Computed values

formula	space group	theory	N(EF) including spin-orbit coupling [per eV per atom]
tetragonal Au2 Fe1 Rh1	P4mm	r²SCAN	0.46